Al6Fe8GaIn (space group Fmmm)
functional: MS1
remark: doubtful: it includes the strain energy of another functional's geometry
excess enthalpy over a mechanical mixture of Pmmm Fe4GaAl3 and Pmmm Fe4InAl3: 9.597 meV per atom